Simulation summary

According to r2SCAN+rVV10, the reaction SiHSiH3(g) + H* → SiH2(SiH3)* (insertion in a surface bond) at a surface Ge atom on H/Ge(110) (1.36 nm² cell) (remark: not checked against measurements; no saddle was found) has an E_act, measured from the start of the reaction coordinate of 0.00 eV.
At the HSE06-D3(BJ)//r2SCAN+rVV10 level, the reaction H2S → SH* + H* (dissociative adsorption) on bare (0001)-oriented α-Al2O3 substrate (1.37 nm² cell) (remark: r2SCAN+rVV10 missed its lab check on barriers) shows a surface reaction barrier from the adsorbed reactant, E_act of 0.05 eV, a transition-state energy relative to the separated reactants of -1.03 eV and a barrier for the reverse reaction of 0.55 eV.
According to HSE06-D3(BJ)//r2SCAN+rVV10, the reaction N-H* + ZrCp(NMe2)3 → N-Zr(C5H5)(NMe2)2* + HNMe2 (first ligand exchange) on AlN(10-10) with full NH2 coverage of the surface Al sites and full H coverage of the surface N sites (one per site) (0.93 nm² cell) (remark: r2SCAN+rVV10 missed its lab check on barriers) has a surface reaction barrier from the adsorbed reactant, E_act of 0.96 eV, a transition-state energy relative to the separated reactants of -0.02 eV and a ΔE‡_rev (adsorbed products) of 0.26 eV.
According to RPBE//r2SCAN+rVV10, the reaction C2H2(g) → C2H2* (addition to dangling bonds; one C atom bonds to each site) at two neighbouring rebonded atoms at a step's foot (bare Si and bare Si) on otherwise H-covered Si(001)-2×1 with rebonded SB steps (4.73 nm² cell) (remark: r2SCAN+rVV10 missed its lab check on barriers; a barrierless path may exist) has a surface reaction barrier from the adsorbed reactant, E_act of -0.05 eV, a transition-state energy relative to the separated reactants of -0.61 eV, a barrier for the reverse reaction of 2.24 eV and an energetic span of the reaction path (largest rise from any state to a later one) of 0.00 eV.
At the ωB97M-V//r2SCAN+rVV10 level, the reaction SiH2Cl2(g) → SiHCl2* + H* (dissociative adsorption; SiHCl2 goes to the C atom and H to the Si atom) at an atom of a step's edge and a top atom bonded to it (bare C and bare Si) on bilayer-stepped 4H-SiC(0001), otherwise H-saturated (2.62 nm² cell) (remark: r2SCAN+rVV10 missed its lab check on barriers) shows a surface reaction barrier from the adsorbed reactant, E_act of 0.42 eV, a transition-state energy relative to the separated reactants of -0.35 eV, a barrier for the reverse reaction of 2.47 eV and an energetic span of the reaction path (largest rise from any state to a later one) of 0.42 eV.
According to r2SCAN on r2SCAN+rVV10 geometries, the reaction Si-O + H2O → Si-OH + H-O of one molecule with one Si-O bond in amorphous Y2Si2O7 (at one 1.62 Å bond picked for a low transition state, with the attacked Si bonded to 4 O, and the leaving O to 1 Si and 2 Y at angles of 94° and 126° to the bond) (remark: barely checked against measurements; a learned potential made the glass; other bonds change too; probably about 0.2 eV too low, to judge by coupled cluster on molecules; the search is unsure in glasses with a metal; includes the molecule's move from another atom, where it may react more easily; the attacked bond doesn't fully break) has an activation energy relative to the molecule's lowest-energy state next to the bond of 1.34 eV.
At the RPBE//r2SCAN+rVV10 level, the etch step (*O)2SiF(OH) + HF(g) → (*O)2SiF2 + H2O(g) (HF replacing OH) on α-quartz SiO2(0001) surface with 9.7 geminal OH groups per nm² (1.44 nm² cell) (remark: r2SCAN+rVV10 missed its lab check on barriers) shows an E(TS) − E(adsorbed reactants) of 1.20 eV, a transition-state energy relative to the separated reactants of 0.92 eV and a ΔE‡_rev (adsorbed products → TS) of 0.94 eV.
At the RPBE//r2SCAN+rVV10 level, the etch step (*Ge)SiCl3 → *GeCl + SiCl2(g) (SiCl2 leaving; once the site has reacted with 2 Cl2) on (100)-oriented Si0.5Ge0.5 with a 2×1 surface whose dimer atoms each carry one Cl (at the Si that starts bonded to Cl at 2.07, Cl at 2.07, Cl at 2.08, Cl at 2.69 and Ge at 2.55 Å, whose 2.07 Å bond breaks, whose 2.55 Å bond breaks, 1.22 nm² cell) (remark: r2SCAN+rVV10 missed its lab check on barriers; includes the strain of a crowded layer; one random arrangement of the alloy) shows an energy barrier of 0.85 eV.
At the r2SCAN+rVV10 level, the reaction Bi (adatom) + Ge (top layer) → Bi (top layer) + Ge (adatom) (an adatom's exchange into the top layer) on clean Ge(001)-2×1 (2.56 nm² cell) (remark: not checked against measurements) shows an activation barrier of 0.85 eV and a barrier for the reverse reaction of 0.85 eV.
At the rev-vdW-DF2//r2SCAN+rVV10 level, the reaction N-H* + SiH2(NEt2)2 → N-SiH2(NEt2)* + HNEt2 (first ligand exchange) on β-Si3N4(0001) with mixed NH2 (6.0 per nm²) and NH (6.0 per nm²) termination (1.50 nm² cell) (remark: r2SCAN+rVV10 missed its lab check on barriers) shows a surface reaction barrier from the adsorbed reactant, E_act of 1.15 eV, a transition-state energy relative to the separated reactants of 0.58 eV, a ΔE‡_rev (adsorbed products) of 1.28 eV and an effective energy barrier including the desorption step (largest climb from any state to any later state) of 1.15 eV.
According to r2SCAN+rVV10, the etch step *RhCl2 + *Cl → RhCl3(g) (the Rh is an adatom, and takes Cl from the terrace) on (111) surface of rhodium carrying 1.0 Cl per nm² on the terrace (0.99 nm² cell) (remark: not checked against measurements; a higher saddle may lie on the way; r2SCAN+rVV10's magnetism here may be an artefact) has an activation barrier of 0.42 eV and a barrier for the reverse step, starting from the adsorbed products of 0.04 eV.
At the ωB97M-V//r2SCAN+rVV10 level, the ligand transfer O* + NbF5 → O-NbF4* + F*, which hands F to a top Mg atom (originally bonded to 5 O) on clean MgO(100) surface (1.41 nm² cell) (remark: not checked against measurements; a higher saddle may lie on the way; a lower path may exist; the saddle may be that of another motion) shows a forward activation barrier starting from the adsorbed reactant of 2.77 eV, a transition-state energy relative to the separated reactants of -0.37 eV and a reverse activation barrier, Ea,rev of 0.09 eV.
At the r2SCAN+rVV10 level, the reaction O-H* + AlMe3 → O-AlMe2* + CH4 (first ligand exchange) on hydroxylated anatase TiO2(001) (4.7 terminal OH nm⁻²) (1.28 nm² cell) (remark: this method missed its lab check on barriers) shows a surface reaction barrier from the adsorbed reactant, E_act of 0.35 eV and a transition-state energy relative to the separated reactants of -1.04 eV.
At the HSE06-D3(BJ)//r2SCAN+rVV10 level, the reaction O-H* + WF6 → O-WF5* + HF (first ligand exchange) on hydroxylated monoclinic HfO2(001), with 7.6 bridging OH per nm² (1.06 nm² cell) (remark: r2SCAN+rVV10 missed its lab check on barriers; a barrierless path may exist; other bonds change too; the saddle may be that of another motion) shows an activation barrier (from an intermediate) of 0.99 eV, a transition-state energy relative to the separated reactants of -0.62 eV and a reverse barrier (from an intermediate) of 0.99 eV.
According to optB88-vdW//r2SCAN+rVV10, the reaction [C5H7O2]* + Ru(EtCp)(dmpd) → dmpd* + [C5H7O2]Ru(EtCp)* (Ru(EtCp)(dmpd) = (2,4-dimethylpentadienyl)(ethylcyclopentadienyl)ruthenium) at a full inhibitor layer of acetylacetone (enol) (bound by Hacac → C5H7O2* + ½ H2; 3.4 per nm²) on bare TiN(100) (1.78 nm² cell) (remark: not checked against measurements; from a constrained structure, not a true saddle; its electronic state is in doubt) has an ETS − EIS, with the adsorbed state as initial state (IS) of 6.55 eV.
At the r2SCAN+rVV10 level, the ligand transfer F* + SiCl4 → Cl* + SiFCl3, which hands Cl to a top Al atom (originally bonded to 5 F) on fivefold-coordinated site on the α-AlF3 (01-12) surface (1.92 nm² cell) (remark: this method missed its lab check on barriers) shows a forward activation barrier starting from the adsorbed reactant of 0.27 eV, a transition-state energy relative to the separated reactants of -0.42 eV and a barrier for the reverse step, starting from the adsorbed products of 0.20 eV.